Simulation summary

At the rev-vdW-DF2 level, Si in place of one N atom 0.8 Å below the N-terminated ε-TaN(10-11) surface (Si moves off-site on relaxation) (remark: this method missed its lab check on pure metals) shows a substitution energy (Si taken from solid Si, N returned to gaseous NH3 minus 3/2 H2) of 1.53 eV and a segregation energy (from the like site 4.8 Å deep, negative if this site is favored) of -4.23 eV.
At the r²SCAN ΔSCF on r²SCAN+rVV10 geometries level, a C atom (bonded to H and 2 C, and to Mo of the surface; C-C 1.43 to 1.46 Å, C-surface Mo 2.25 Å; one of 2 alike) of intact adsorbed benzotriazole on bare Mo(110) (coverage 0.89 per nm²) (remark: not checked against measurements) shows a core-level C 1s binding-energy shift (relative to C bonded to H and 2 C in gaseous benzotriazole, 1.38 and 1.41 Å from its heavy neighbours, after adding the adsorbate-free surface's work function) of -1.70 eV, an initial-state part of the C 1s shift (relative to C bonded to H and 2 C in gaseous benzotriazole, 1.38 and 1.41 Å from its heavy neighbours, after adding the adsorbate-free surface's work function) of 1.06 eV and a final-state (screening) part of the C 1s shift (relative to C bonded to H and 2 C in gaseous benzotriazole, 1.38 and 1.41 Å from its heavy neighbours, after adding the adsorbate-free surface's work function) of -2.76 eV.
At the PBEsol + Landauer transport level, the Σ7 (321)[-111] symmetric tilt grain boundary in fcc Ag (remark: the same calculation in r2SCAN missed its lab check) shows a specific resistance of 0.186 fΩ m², a mean electron reflection probability of 14.1 % and a Landauer conductance per area of 0.7568 ×10¹⁵ S/m².
According to r²SCAN on r²SCAN+rVV10 geometries, a free-standing (101) film of 8 cation layers cut from polar orthorhombic (Pca21) HfO2 (polar axis c, with 1 × (F⁻ added on the positive face and O replaced by F on the negative face) per 36 Å² cell) (remark: not checked against measurements) has a surface energy (mean of both faces, relative to the crystal and free HF and H2O at 0 K) of 1.13 J/m², an energy relative to the bulk monoclinic (P21/c) phase and free HF and H2O at 0 K of 382.7 meV per cation, an energy of the crystal that it was cut from relative to the bulk monoclinic (P21/c) phase of 61.7 meV per cation, an energy change from the bare film (per pair of charges put on the faces, taking up HF and giving off H2O, negative if favorable) of -4.396 eV and a vacuum level at the polarization's positive face minus that at its negative face of -0.61 eV.
According to r2SCAN, Cu interstitial at the 90° Shockley partial dislocation in cubic silicon (Si) (space group Fd3̄m, No. 227) (Burgers vector 1/6⟨112⟩, line along ⟨110⟩, glide plane (111), core structure: glide set, with the single-period reconstruction, one defect per 15.4 Å of line) (remark: not checked against measurements) has a transition level above the bulk valence band (+1/0, at the core) of 0.34 eV and a transition level above the bulk valence band (+1/0, in the bulk) of 0.66 eV.
At the HISS level, the chlorine-on-oxygen substitutional defect in amorphous indium-gallium-zinc oxide (In:Ga:Zn molar ratio of 10:1:1) (for EF at the conduction band minimum and ½Cl₂ and ½O₂ reservoirs, at the oxygen site formerly bound to gallium at 1.86 and 1.87 Å and zinc at 1.97 Å) (remark: a learned potential made the glass; not checked against measurements; one site in one model; includes a lasting rearrangement of the glass) shows a formation energy (charge +1) of 1.15 eV.
According to rev-vdW-DF2//r²SCAN+rVV10, the reaction BuSH → C4H9S* + H* (by C-H scission; BuSH = butanethiol) on bare Rh(111) (0.99 nm² cell) (remark: not checked against measurements; its electronic state is in doubt; r2SCAN+rVV10's magnetism here may be an artefact) has a reaction energy (from the separated reactants to the adsorbed products, with the surface annealed) of -1.53 eV.
At the rev-vdW-DF2 on r²SCAN+rVV10 geometries level, the reaction Si-O + NH3 → Si-NH2 + H-O of one molecule with one Si-O bond in organosilicate glass (SiCOH) with two methyl groups to three Si (modelled as Si27C18O45H54) (at one 1.63 Å bond picked for a low product, with the attacked Si bonded to 3 O and 1 C, and the leaving O to 2 Si at an angle of 138° to the bond) (remark: the same calculation in r2SCAN+rVV10 missed its lab check on reaction energies; the glass is a bond-switching model) shows a reaction energy (from the free gas and the empty glass, negative if favourable) of 0.00 eV.
At the ωB97M-V//ωB97X-D3(BJ) level, gaseous Mo(NtBu)H (name: (tert-butylimido)hydridomolybdenum) (remark: not checked against measurements; a ground state's spin is unsure) shows an adiabatic electron affinity of 0.91 eV and an anion vertical detachment energy of 0.94 eV.
According to ωB97M-V/SMD//B3LYP-D4, the aqueous cleavage of the Si-Ge bond of SiH(GeH3)(SiH3)-GeH3 (a cluster model of SiGe) by water (3 further explicit waters, in pure water, associative path) (remark: this method missed its lab check) has a Gibbs energy of the reactant complex relative to the separated reactants (25 °C) of 20.7 kJ/mol, a Gibbs energy of the first intermediate relative to the separated reactants (adduct, 25 °C) of 115.1 kJ/mol, a Gibbs energy of the second intermediate relative to the separated reactants (with the bond broken and a new group on the center, 25 °C) of 111.2 kJ/mol, a Gibbs energy of the third transition state relative to the separated reactants (2 H transfers, 25 °C) of 113.3 kJ/mol and a Gibbs energy of the product complex relative to the separated reactants (25 °C) of -18.5 kJ/mol.
At the PBEsol ΔSCF on r²SCAN+rVV10 geometries level, a C atom (in C5H6OZr; bonded to H, 2 C and Zr; one of 5 alike) of the adsorbed product of the step (O)2Zr(C5H5)(NMe2)* + H2O → (O)2Zr(C5H5)(OH)* + HNMe2 (earlier: ZrCp(NMe2)3 binds at O-H and loses NMe2 as HNMe2, then the grafted group loses NMe2 as HNMe2 to another O-H) on hydroxylated monoclinic ZrO2(-111), with 4.5 bridging OH per nm² (coverage 0.75 per nm²) (remark: not checked against measurements; the product may have lower forms) shows a core-level C 1s binding-energy shift (relative to C bonded to H, 2 C and Zr in gaseous ZrCp(NMe2)3) of -0.58 eV.
According to rev-vdW-DF2//PBE0-D3(BJ), the gas-phase reaction SiH3CH2CHCH2 → CH2CCH2 + SiH4 (remark: not checked against measurements) has a reaction enthalpy at 298 K of 142.0 kJ/mol.
According to transition-state theory on PBE0-D3(BJ), the gas-phase reaction Pb(NEt2)2 → PbH(NEt2) + EtN=CHMe (remark: not checked against measurements) has a log10 of the high-pressure rate constant in s⁻¹ (200 °C) of 0.9, a log10 of the high-pressure rate constant in s⁻¹ (300 °C) of 3.1 and a log10 of the high-pressure rate constant in s⁻¹ (400 °C) of 4.7.
According to DD-r²SCAN, aluminum incorporated on the silicon sublattice in sinoite (disilicon dinitride oxide) (net spin moment: 1 μB for charge 0, 0 μB for charge -1) has a transition level above valence band (0/-1) of 1.65 eV and a transition level below conduction band (0/-1) of 6.40 eV.
At the transition-state theory on HSE06-D3(BJ)//r²SCAN+rVV10 level, tetrakis(dimethylamido)hafnium adsorbed on amorphous TiO₂ with 4.1 OH per 100 Å² of surface (slab cell with a surface area of 1.46 nm²) (remark: not checked against measurements; one patch of a glass that a learned potential made) shows a Arrhenius activation energy of molecular desorption (250 °C) of 2.30 eV, a log10 of the rate constant of molecular desorption in s⁻¹ (150 °C) of -2.9, a log10 of the rate constant of molecular desorption in s⁻¹ (250 °C) of 2.4, a log10 of the rate constant of molecular desorption in s⁻¹ (350 °C) of 5.9 and a log10 of the rate constant of molecular desorption in s⁻¹ (450 °C) of 8.5.
At the RPBE//r²SCAN+rVV10 level, the reaction Al(HCOO)* + F* + HCOOH(g) → Al(HCOO)2* + HF(g) at a top Al atom (originally bonded to 5 F) on amorphous AlF3 (1.39 nm² cell) (remark: not checked against measurements; a state may be metastable; one site of one small amorphous model) shows a reaction energy of the ligand's uptake of 0.62 eV.
According to r²SCAN + Boltzmann transport (3- and 4-phonon and isotope scattering), beta-gallium oxide (b < c < a) (remark: not checked against measurements) has a lattice thermal conductivity at 300 K (along a) of 14.3 W/(m K), a lattice thermal conductivity at 300 K (along b) of 23.4 W/(m K) and a lattice thermal conductivity at 300 K (perpendicular to a and b) of 18.5 W/(m K). Experimentally, Ga2O3 (C2/m) has a thermal conductivity of 21 W/(m K) (β).
At the r²SCAN+rVV10 level, the ligand transfer F* + Si(CH3)4 → CH3* + SiF(CH3)3, which hands CH3 to a top Zr atom (originally bonded to 6 F) on β-ZrF₄(100) surface (A = 1.54 nm² per surface cell) (remark: this method missed its lab check on barriers; a lower path may exist) shows an activation barrier (from the adsorbed state) of 1.51 eV, a transition-state energy (relative to the separated reactants) of 0.97 eV, a reverse barrier (from the adsorbed products) of 1.25 eV and an overall barrier (largest rise from any state to a later one, desorption included) of 1.51 eV.
According to transition-state theory on HSE06-D3(BJ)//r²SCAN+rVV10 with a ωB97M-V cluster correction, the etch step (*Ge)2(*GeH)GeH + H2O(g) → (*Ge)2GeH(OH) + *GeH2 (H2O breaking the Ge-Ge dimer bond) on hydrogen-passivated Ge(100)-2×1 surface with one hydrogen atom on each dimer atom (1.28 nm² slab model) (remark: r2SCAN+rVV10 missed its lab check on barriers) has a log10 of the rate of crossing the barrier in s⁻¹ (from the gas at 1 Torr, per free site, 25 °C) of -18.7, a log10 of the rate of crossing the barrier in s⁻¹ (from the gas at 1 Torr, per free site, 250 °C) of -9.3, a log10 of the rate of crossing the barrier in s⁻¹ (from the gas at 1 Torr, per free site, 600 °C) of -4.1 and a log10 of the rate constant of crossing the barrier in s⁻¹ (from the adsorbed state, 25 °C) of -12.0.
According to ωB97M-V without VV10//ωB97X-D3(BJ), gaseous Ru(dmpd) (name: (2,4-dimethylpentadienyl)ruthenium) has a dipole moment of 1.79 D.
At the harmonic transition-state theory on rev-vdW-DF2 level, the loss of one I atom from adsorbed CH₃I to the Al/Sc-terminated Al₃Sc(111) surface, leaving CH₃* and I* (remark: this method missed its lab check on barriers) shows a log10 of the forward rate constant in s⁻¹ (200 °C) of 6.2, a log10 of the forward rate constant in s⁻¹ (300 °C) of 7.3, a log10 of the forward rate constant in s⁻¹ (400 °C) of 8.2, a log10 of the backward rate constant in s⁻¹ (300 °C, per site at unit coverages) of -5.5 and a log10 of the reaction probability per collision from the gas (300 °C) of -1.2.
At the PBEsol level, wurtzite AlN with Lu on 8.33% of the cation sites ((0001) film at +1% biaxial strain, one quasi-random Al44Lu4N48 cell) (remark: not checked against measurements) shows a lattice constant a of 3.196 Å and a lattice constant c of 4.976 Å.
At the HSE06 (partly with r²SCAN force constants) + T-matrix and Boltzmann transport level, phosphorus incorporated on the boron sublattice in c-boron arsenide (+2 charge state, excluding phonon scattering by free carriers) (remark: the same calculation in r2SCAN missed its lab check on dopants that give free carriers; from a small supercell, whose images affect the defect strongly) shows a lattice thermal conductivity at 300 K (1e17 defects/cm³) of 1610 W/(m K), a lattice thermal conductivity at 300 K (1e18 defects/cm³) of 1470 W/(m K), a lattice thermal conductivity at 300 K (1e19 defects/cm³) of 892 W/(m K), a lattice thermal conductivity at 300 K (1e20 defects/cm³) of 310 W/(m K) and a lattice thermal conductivity at 300 K (1e21 defects/cm³) of 110 W/(m K).
According to HSE06 on r²SCAN+rVV10 geometries, wz-AlN:Ca,Si with 8.33% Ca and 8.33% Si as percentages of all cation sites ((0001) film, +2% biaxial strain, Al₄₀Ca₄Si₄N₄₈ SQS cell, homogeneous polarization switching via the h-BN-like structure) has a calculated band gap (at the transition state) of 4.23 eV.
According to ωB97X-D3(BJ), the post-reaction complex for the gas-phase ligand metathesis InCl₃ + BH₃ → InHCl₂ + BH₂Cl (multiplicity: singlet) has a In-Cl distance (bond that the reaction breaks) of 2.50 Å, a In-Cl Mayer bond order (bond that the reaction breaks) of 0.49, a B-H distance (bond that the reaction breaks) of 3.88 Å, a B-H Mayer bond order (bond that the reaction breaks) of 0.00, a In-H distance (bond that the reaction forms) of 1.69 Å and a In-H Mayer bond order (bond that the reaction forms) of 0.95.
At the a mean-field microkinetic model on optB88-vdW//rev-vdW-DF2 (worse than guessing on published processes) level, thermal ALD of TiAl on Al-terminated γ-TiAl(110) from Ti(N(CH3)2)3Cp, then AlI3, then H2 (doses: 10 Pa for 2 s then 100 Pa for 10 s then 100 Pa for 10 s, with 5 s purges) (remark: this model missed its lab check; the model has no sink for the precursor's carbon, so any that stays limits growth; saturation is unsure, as dense layers rebuild the surface; no growth of TiAl, with solid TiC favoured; that may be false, as this functional puts deposition too far uphill; not yet steady) shows a net Al growth per cycle (100 °C) of 0.010 atoms/nm², a net Ti growth per cycle (100 °C) of -0.0080 atoms/nm², a net Al growth per cycle (200 °C) of -0.013 atoms/nm² and a net Ti growth per cycle (200 °C) of -0.013 atoms/nm².
According to PBE0-D3(BJ), the gas-phase reaction Fe(cod)(CO)3 → Fe(cod)(CO)2 + CO (cod: 1,5-cyclooctadiene) (remark: this method missed its lab check) has a bond dissociation enthalpy at 298 K of 120.5 kJ/mol and a reaction entropy at 298 K and 1 bar of 171 J/(mol K).
According to RPBE//r²SCAN+rVV10, the reaction O-Hf(NEt2)3* → O-Hf(NEt2)(NEtCHMe)* + HNEt2 (hydrogen transfer between ligands; following O-H* + Hf(NEt2)4 → O-Hf(NEt2)3* + HNEt2; the grafted Hf is bonded to one O and one OH of the surface) on α-cristobalite SiO2(101) with 4.9 single silanols per nm² (1.63 nm² cell) (remark: not checked against measurements) has an activation barrier of 1.51 eV.
According to CCSD(T)//ωB97X-D3(BJ), gaseous GaH3(PMe3) (name: trihydrido(trimethylphosphine)gallium) (remark: not checked against measurements; the ion is at best metastable) has an anion vertical detachment energy (the anion is in loosely held pieces) of 1.16 eV.
According to r²SCAN on r²SCAN+rVV10 geometries, an O atom (in HO2; bonded to O, and to Zn of the surface; accepting an H bond from O) of reacted H2O2 (split into HO2 (on Zn) and H (on O)) on bare a-InGaZnO₄ surface (areal coverage of 0.86 per square nanometer) (remark: one small patch, and a learned potential made the glass; other products may be lower) has a Bader charge of O (ground state) of -0.61 e.
According to ωB97X-D3(BJ), the oxygen-transfer redox reaction Pt(CH₃)₂(g) + N₂O(g) → PtO(CH₃)₂(g) + N₂(g) has a Hirshfeld charge on the Pt in the first reactant of 0.17 e, a N-O distance (reacting bond in the second reactant) of 1.18 Å, a N-O Mayer bond order (reacting bond in the second reactant) of 1.74 and a Hirshfeld charge on the N at the reaction site in the second reactant of 0.22 e.
According to HSE06, a Si dangling bond (backed by two Ge and one O) near the interface of HfO2/SiO2 on Si0.75Ge0.25(001) strained to Si (0.4 Å into the Si0.75Ge0.25 from interface 4, the lower (001) face of Si0.75Ge0.25 against SiO2, total charge 0, reaction: Si• + H2O → Si-OH + H) (remark: one path at one site in one model; the released atom ends up bonded, not free; more than one step, with one saddle converged; not checked against measurements) has an energy of the transition state relative to the neutral dangling bond alone and H2O in the gas of 0.66 eV.